According to r²SCAN, P incorporated on the S sublattice (site 2 of 2) in BaLaMn$_2$S$_5$ (P4/mmm) (on 1 of 20 sublattice sites) (remark: not the ground state) has an average DOS within approximately ±0.4 eV of the Fermi level of 0.171 states/eV per atom, a spin polarisation of the electronic states near the Fermi level of 89.84 %, a total spin moment per cell of 35 μB and a largest single-site spin moment (m$_{max}$) of 4.096 μB.
At the v2-sregTM level, NbMo2N3 (P6322) shows an average DOS within approximately ±0.4 eV of the Fermi level of 0.456 states/eV per atom.
According to GGA-PBEsol, In substituting for Ru in Ru2IrCuAl2 (P4/mmm) (1 in 8) has an average DOS within approximately ±0.4 eV of the Fermi level of 0.770 states/eV per atom.
At the GGA-PBEsol level, Ta incorporated on the Zr sublattice (6-fold site) in Sc$_2$Zr$_3$C$_4$ (C2/m) (on 1 of 9 sublattice sites) shows an average DOS within approximately ±0.4 eV of the Fermi level of 0.370 states/eV per atom.
According to HSE, C incorporated on the B sublattice in hafnium dodecaboride (Fm$\bar{3}$m) (2.08% C substitution) has an average DOS within approximately ±0.4 eV of the Fermi level of 0.077 states/eV per atom.
According to r2SCAN-L, Ti2WRu (P4/mmm) has an average DOS within approximately ±0.4 eV of the Fermi level of 0.863 states/eV per atom.
At the optPBE-vdW level, Ba5Sn2Bi (I4/mcm) shows an average DOS within approximately ±0.4 eV of the Fermi level of 0.534 states/eV per atom.
According to r2SCAN+SOC, Rh substituting for Ta in TaB2 (P-3m1) (1 in 18) has an average DOS within approximately ±0.4 eV of the Fermi level of 0.259 states/eV per atom.
At the LDA level, N incorporated on the S sublattice (site 1 of 3) in PdNb$_2$S$_6$ (C2/m) (on 1 of 18 sublattice sites) shows an average DOS within approximately ±0.4 eV of the Fermi level of 0.235 states/eV per atom.
At the HSE level, Y$_{13}$PbAs$_7$Sb$_7$ (R3) shows an average DOS within approximately ±0.4 eV of the Fermi level of 0.173 states/eV per atom.
According to HSE, Ru5Co3Ge2Si6 (P4mm) has an average DOS within approximately ±0.4 eV of the Fermi level of 0.123 states/eV per atom, a spin polarisation of the electronic states near the Fermi level of 14.61 % and a largest single-site spin moment (m$_{max}$) of 1.312 μB.
According to sX-LDA, Zr substituting for Ti in TiRhAs (Pnma) (25% Zr) (remark: doubtful: the average over energy may be far from the value at the Fermi level itself, and can even change the other way) has an average DOS within approximately ±0.4 eV of the Fermi level of 0.272 states/eV per atom.
At the GGA-PBEsol level, TiGa$_2$Al$_3$ (P$\bar{4}$m2) shows an average DOS within approximately ±0.4 eV of the Fermi level of 0.458 states/eV per atom.
According to HSE, Ti$_2$TaRu$_6$Al$_3$ (P$\bar{3}$m1) has an average DOS within approximately ±0.4 eV of the Fermi level of 0.552 states/eV per atom.
At the r²SCAN level, Al$_4$SiN$_2$S (Fmm2) shows an average DOS within approximately ±0.4 eV of the Fermi level of 0.182 states/eV per atom.
At the GGA-PBEsol level, Bi incorporated on the Ta sublattice (site 1 of 2) in Ta$_2$TiSiC$_4$ (P3m1) (on 1 of 8 sublattice sites) shows an average DOS within approximately ±0.4 eV of the Fermi level of 0.368 states/eV per atom.
According to rev-vdW-DF2, LaPt$_2$Al$_3$ (P6/mmm) has an average DOS within approximately ±0.4 eV of the Fermi level of 0.511 states/eV per atom.
According to GGA-PBEsol, Si incorporated on the As sublattice in Sr$_2$Cr$_3$As$_2$O$_2$ (C2) (on 1 of 8 sublattice sites) has an average DOS within approximately ±0.4 eV of the Fermi level of 0.496 states/eV per atom, a spin polarisation of the electronic states near the Fermi level of 34.30 %, a total spin moment per cell of 12.83 μB and a largest single-site spin moment (m$_{max}$) of 2.691 μB.
According to HSE, Mn incorporated on the Ir sublattice in Mg$_2$IrAl$_3$ (R$\bar{3}$m) (on 1 of 8 sublattice sites) has an average DOS within approximately ±0.4 eV of the Fermi level of 0.294 states/eV per atom, a spin polarisation of the electronic states near the Fermi level of 1.57 %, a total spin moment per cell of 3.609 μB and a largest single-site spin moment (m$_{max}$) of 3.829 μB.
According to r²SCAN, a neutral S vacancy (next to 3 Cr and 1 Ga) in Cr4NiGaS8 (I-4m2) (28-atom cell) (remark: doubtful: the cells may be in different spin or electronic states, so their differences needn't come from the stated change) has an average DOS within approximately ±0.4 eV of the Fermi level of 0.180 states/eV per atom and a spin polarisation of the electronic states near the Fermi level of -41.23 %.
According to SCAN+rVV10, Mn incorporated on the Au sublattice in Ca$_2$AuCuP$_2$ (P$\bar{6}$m2) (on 1 of 4 sublattice sites) has an average DOS within approximately ±0.4 eV of the Fermi level of 0.231 states/eV per atom, a spin polarisation of the electronic states near the Fermi level of -30.52 %, a total spin moment per cell of 3.558 μB and a largest single-site spin moment (m$_{max}$) of 3.183 μB.
At the HSE12 level, a neutral Ge vacancy defect in SrRhGeSi$_2$ (I4mm) (supercell size: 25 atoms) shows an average DOS within approximately ±0.4 eV of the Fermi level of 0.312 states/eV per atom.
At the GGA-PBEsol level, a neutral Cr-on-Sn antisite defect in CrSnO$_4$ (I$\bar{4}$m2) (supercell size: 30 atoms) shows an average DOS within approximately ±0.4 eV of the Fermi level of 0.298 states/eV per atom, a spin polarisation of the electronic states near the Fermi level of 99.02 %, a total spin moment per cell of 12 μB and a largest single-site spin moment (m$_{max}$) of 1.872 μB.
According to r²SCAN, Ti incorporated on the Zr sublattice in ZrMn$_4$In (F$\bar{4}$3m) (on 1 of 4 sublattice sites) (remark: doubtful) has an average DOS within approximately ±0.4 eV of the Fermi level of 0.578 states/eV per atom, a spin polarisation of the electronic states near the Fermi level of -2.17 %, a total spin moment per cell of 52.27 μB and a largest single-site spin moment (m$_{max}$) of 3.715 μB.